First-principles data

harmonic transition-state theory on r2SCAN+rVV10//rev-vdW-DF2 run on reaction MoH2Cp2* → MoH2(Cp)* + (Cp)* on Si-terminated tetragonal MoSi2(112) precovered with 19.4 Mo per nm², 1.65 nm² cell (remark: the same calculation in rev-vdW-DF2 missed its lab check on clean surfaces' barriers; the surface itself rearranges; may be too fast, as any rise to the separated fragments isn't counted; DFT didn't follow the whole path) finished: base-10 logarithm of the reactive sticking coefficient at 300 °C = 0.0
harmonic transition-state theory on r2SCAN+rVV10//rev-vdW-DF2 run on HCOOH* dissociation into HCO* and OH* on Rh(111) with 3.0 preadsorbed PF₃ per nm², 1.01 nm² cell (remark: the same calculation in rev-vdW-DF2 missed its lab check on clean surfaces' barriers; the barrier may be too high, as the path starts above the reactants' lowest state; any barrier to entering the layer is left out; the slab's lower magnetic state isn't used) finished: log10 of the reactive sticking probability at 300 °C, assuming no blocking by the layer = -0.3